Simulation summary

1. Mg1 Ni1 O3 (space group R-3, no. 148): DFT-LDA (remark: doubtful) effective mass of electrons 4.20 m_e
2. cubic K2SiF6 (space group Fm-3m): BLYP effective mass of electrons 0.58 m_e
3. Br6 Ge2 Pb1 (space group C2/m, no. 12): HSE06 hybrid DFT effective mass of electrons 0.41 m_e
4. Ba1 Cd2 Cs2 O4 (space group C2/m, no. 12): DFT-LDA effective mass of electrons 0.36 m_e
5. Al1 Ga1 In2 P3 Sb1 (space group Pm, no. 6): DFT (PBEsol) effective mass of electrons 0.08 m_e
6. BaBi2F12 (space group P-1), sheet, 2 layers: rVV10 effective mass of electrons 1.02 m_e
7. Cu4 Ge1 Mg2 Se8 Si1 (space group Amm2, no. 38): DFT (PBEsol) effective mass of electrons 0.07 m_e
8. Rb1 Sc1 Te2 (space group P6_3/mmc, no. 194): DFT (PBEsol) effective mass of electrons 0.59 m_e
9. KNa2YBr6 (space group R3): DFT (PBEsol) (remark: doubtful) effective mass of electrons 3.47 m_e
10. Al1 As8 Ga4 In1 Sc2 (space group Pm, no. 6): r2SCAN meta-GGA effective mass of electrons 0.09 m_e
11. CuBiSF2 (space group Cmcm): DFT (PBEsol) effective mass of electrons 0.41 m_e
12. Hf1 Ni1 Si1 (space group R-3m, no. 166): r2SCAN meta-GGA (remark: doubtful: the gap is so narrow that the bands may be inverted) effective mass of electrons 3.20 m_e